Simulation summary

MgSiB₄ (space group Cmmm) by HSE06 => calculated bandgap energy 0.0 eV
WLa₂O₆ (space group Pmn2₁), -2.25% biaxial strain in the (001) plane, other dimensions held by HISS => calculated bandgap energy 5.1 eV
C₁₆H₂₄B₂P₂ (space group P-1), at 2 GPa by mBEEF => calculated bandgap energy 4.1 eV
Al₄AsSb₃ (space group Amm2) by HSE06 => calculated bandgap energy 1.1 eV
MnGe₂ (space group I4/mmm) by HSE06 => calculated bandgap energy 0.0 eV
Mo4Au (space group Fmmm) by OFR2 => calculated bandgap energy 0.0 eV
RbCsH₂Cl₄ (space group I422) by BEEF-vdW => calculated bandgap energy 5.4 eV
Pt₅Pd₂Fe (space group I4/mmm), at 1.5 GPa by PBEsol => calculated bandgap energy 0.0 eV